Calculated properties

Q: What does DFT (r2SCAN) give for an O atom (bonded to 3 In and 1 Zn; 2.82 Å from the defect) at interstitial H (charge -1; as a hydroxyl; nearest metals In at 2.4 Å, Zn at 2.5 Å, In at 2.5 Å, In at 2.8 Å and In at 2.9 Å) in amorphous In-Ga-Zn oxide (In:Ga:Zn = 4:1:1) (remark: such values missed their lab check; a learned potential made the glass; metals trap two of the electrons, and in HSE06 such forms are almost never as stable as charge +1; includes a lasting rearrangement of the glass)?
A: The quadrupole coupling C_Q of ¹⁷O is 2.06 MHz and the field-gradient asymmetry η is 0.34.

Task: estimate the rev-vdW-DF2 result for 6-layer MoSe2 with AbA BcB CaC AbA BcB CaC stacking (stacking sequence read from the bottom up, capital letters denote anions) (remark: not checked against measurements).
Answer: lattice constant (fixed at the lone layer's) 3.294 Å, interlayer binding energy (per interface) 22.61 meV/Å², electrostatic potential step (vacuum above minus below) -274.1 mV and out-of-plane 2D polarization (positive upward) -2.427 pC/m